First-principles data

According to DFT-r2SCAN, NiTa₅S₄ [Aem2, orthorhombic] has a maximum atomic magnetic moment μ_max of 0.89 μB, a saturation magnetisation μ_0M_s of 0.00 T, an absolute spin polarisation at the Fermi level of 0.0 % and an E(lowest non-FM order) − E(FM) of -13 meV per magnetic atom.
At the a learned potential, on a structure that the potential relaxed and DFT didn't level, SrMg₃TiN₄ [Cm, monoclinic] shows a MLIP-relaxed volume (no DFT relaxation) of 13.32 Å^3/atom, a MLFF formation energy E_form of the MLFF-optimised structure without DFT re-optimisation of -1.141 eV atom⁻¹ and an energy relative to competing phases from a machine-learning potential, on a geometry optimized with the potential but not with DFT of 37 meV/atom.
At the r2SCAN+rVV10 level, AgAuI₂ [C2/m, monoclinic] shows an atomic volume of 32.7 Å^3/atom.
According to vdW-DF-cx, SrCa₂Se₂S [I4mm, tetragonal] has a mass density of 3.79 g/cm3.